First-principles data

single copper adatom on Al(111) whose surface layer is a quarter In | RPBE (remark: not checked against measurements; the adatom is metastable, as it's lower once it enters or rearranges the surface; the added element's arrangement is assumed) | adatom–substrate atom exchange barrier: 0.337 eV
W/Pd(2 ML)/Mo(110) (single adatom, pseudomorphic film) | RPBE (remark: not checked against measurements; the adatom is metastable, as it's lower once it enters or rearranges the surface; it may sink or react before it hops; the adatom is partly embedded, or the surface buckles under it; probably depends on the cell's size; the added element's arrangement is assumed) | adatom–substrate atom exchange barrier: 0.251 eV